Computed values

* orthorhombic iron tetraboride, biaxially strained by +3% in the (010) plane, cell otherwise fixed: DFT-PBEsol mean distance to the nearest neighbour 1.772 Å, shortest distance from B to its first shell of neighbours 1.711 Å, longest distance from B to its first shell of neighbours 2.156 Å
* CuSnPF (P4/mmm), +4.5% shear deformation between [001] and [100]: DFT-PBE mean distance to the nearest neighbour 2.264 Å, shortest distance from Sn to its first shell of neighbours 2.264 Å, longest distance from Sn to its first shell of neighbours 2.264 Å
* In2Sc2YN5 (Immm), biaxially strained by +2% in the (100) plane, cell otherwise fixed: DFT-PBEsol mean distance to the nearest neighbour 2.297 Å, shortest distance from N to its first shell of neighbours 2.258 Å, longest distance from N to its first shell of neighbours 2.385 Å
* NiIrGeSi (Pmn21), lattice parameters set to IrPtGeSi values: DFT-PBEsol mean distance to the nearest neighbour 2.425 Å, mean distance from the Ni site to its 10 nearest neighbours 2.676 Å
* NbZr7N8 (C2/m), lattice parameters set to Ti7NbN8 values: DFT-PBEsol mean distance to the nearest neighbour 2.106 Å, mean distance from the Zr site to its 6 nearest neighbours 2.116 Å
* SnTa3Se8, 2D form, lattice parameters set to Ti3SnSe8 values: DFT-PBEsol mean distance to the nearest neighbour 2.588 Å, height between the outermost atoms 3.180 Å, mean distance from the Ta site to its 6 nearest neighbours 2.584 Å
* ordered Hf0.5Zr1.5MoN3 (P-3m1), biaxially strained by +1% in the (11-20) plane, cell otherwise fixed: DFT-PBEsol mean distance to the nearest neighbour 2.244 Å, shortest distance from Zr to its first shell of neighbours 2.309 Å, longest distance from Zr to its first shell of neighbours 2.332 Å
* ordered InSbS0.5Te2.5, 2D form: DFT-PBE mean distance to the nearest neighbour 2.839 Å, height between the outermost atoms 7.434 Å, lattice constant a 4.231 Å, lattice constant b 7.395 Å, mean distance from the In site to its 6 nearest neighbours 3.109 Å
* Hf5SnN6 (C2/m), +2.4% biaxial strain in the (010) plane, other dimensions held: DFT-PBEsol mean distance to the nearest neighbour 2.246 Å, shortest distance from Hf to its first shell of neighbours 2.203 Å, longest distance from Hf to its first shell of neighbours 2.366 Å
* Pb2ZrBa3O9 (P-3m1), lattice parameters set to Ba3ZrSn2O9 values: DFT-PBEsol mean distance to the nearest neighbour 2.225 Å, mean distance from the Pb site to its 6 nearest neighbours 2.091 Å
* ordered Sn0.5Ge0.5Se0.125Te0.875 (Cm), biaxially strained by -2.25% in the (100) plane, cell otherwise fixed: DFT-r2SCAN mean distance to the nearest neighbour 2.815 Å, shortest distance from Se to its first shell of neighbours 2.580 Å, longest distance from Se to its first shell of neighbours 3.273 Å
* HgPd5 (P3m1), lattice parameters set to Ag5Hg values: DFT-PBE mean distance to the nearest neighbour 2.926 Å, mean distance from the Pd site to its 12 nearest neighbours 2.975 Å
* BaMn2As2 (I4/mmm), +1% biaxial strain in the (001) plane, other dimensions held: DFT-PBEsol mean distance to the nearest neighbour 2.652 Å, shortest distance from Mn to its first shell of neighbours 2.461 Å, longest distance from Mn to its first shell of neighbours 2.461 Å
* InAlPAs (P3m1), on the lattice of InGaPAs: DFT-PBEsol mean distance to the nearest neighbour 2.434 Å, mean distance from the Al site to its 4 nearest neighbours 2.451 Å
* WMo3 (R-3m), +2.4% uniaxial strain along [1-100], other dimensions held: DFT-PBE mean distance to the nearest neighbour 2.746 Å, shortest distance from W to its first shell of neighbours 2.746 Å, longest distance from W to its first shell of neighbours 2.802 Å
* ordered GaSe0.5S0.5, 2D form, biaxial in-plane strain ε = +1%: DFT-PBE mean distance to the nearest neighbour 2.445 Å, height between the outermost atoms 4.718 Å, shortest distance from Se to its first shell of neighbours 2.485 Å, longest distance from Se to its first shell of neighbours 2.485 Å
* PtPdGe (Pm), biaxially strained by +1.6% in the (010) plane, cell otherwise fixed: DFT-PBE mean distance to the nearest neighbour 2.561 Å, shortest distance from Pt to its first shell of neighbours 2.504 Å, longest distance from Pt to its first shell of neighbours 3.016 Å
* Sn2BiPCl2, sheet: DFT-r2SCAN mean distance to the nearest neighbour 2.449 Å, height between the outermost atoms 3.789 Å, lattice constant a 4.206 Å, lattice constant b 7.281 Å, mean distance from the Bi site to its 3 nearest neighbours 2.883 Å
* Zr2LaNaO6 (Fm-3m): DFT-PBE (remark: doubtful) mean distance to the nearest neighbour 2.241 Å, lattice constant a 8.278 Å
* W3NbS2Se6 (P3m1), biaxially strained by +3.6% in the (0001) plane, cell otherwise fixed: r²SCAN+D3(BJ) mean distance to the nearest neighbour 2.535 Å, shortest distance from Se to its first shell of neighbours 2.557 Å, longest distance from Se to its first shell of neighbours 2.591 Å
* zirconium orthogermanate (Cmmm), lattice parameters set to TiGeO4 values: DFT-PBEsol mean distance to the nearest neighbour 1.868 Å, mean distance from the Zr site to its 6 nearest neighbours 2.008 Å
* titanium orthosilicate (Cmmm), lattice parameters set to SnSiO4 values: DFT (LDA) mean distance to the nearest neighbour 1.863 Å, mean distance from the Ti site to its 6 nearest neighbours 1.981 Å
* ordered Si2.5Ge0.5C2 (Cm), biaxially strained by +2.4% in the (001) plane, cell otherwise fixed: DFT-PBEsol mean distance to the nearest neighbour 1.968 Å, shortest distance from Ge to its first shell of neighbours 2.313 Å, longest distance from Ge to its first shell of neighbours 2.321 Å
* Al2In2Ca (Imm2), lattice parameters set to SrIn2Al2 values: DFT-PBE mean distance to the nearest neighbour 2.893 Å, mean distance from the Ca site to its 16 nearest neighbours 3.675 Å